DFT results

OH-terminated amorphous SiO2 (4.1 OH nm⁻²), Hf atom (in C8H20HfN2; bonded to 2 N, and to 2 O of the surface) of the adsorbed product of the step O-H* + O-Hf(NEt2)3* → (O)2Hf(NEt2)2* + HNEt2 (earlier: Hf(NEt2)4 binds at O-H and loses NEt2 as HNEt2), coverage 0.69 × 10¹⁴ cm⁻²
functional: r2SCAN ΔSCF on r2SCAN+rVV10 geometries
remark: not checked against measurements; one small patch, and a learned potential made the glass; the surface is metastable, as it has a lower form; the product may have lower forms; less sure for a transition metal in a compound
core-level Hf 4f7/2 binding-energy shift (relative to Hf bonded to 4 N in gaseous Hf(NEt2)4): 0.97 eV
initial-state part of the Hf 4f7/2 shift (relative to Hf bonded to 4 N in gaseous Hf(NEt2)4): 1.14 eV
final-state (screening) part of the Hf 4f7/2 shift (relative to Hf bonded to 4 N in gaseous Hf(NEt2)4): -0.17 eV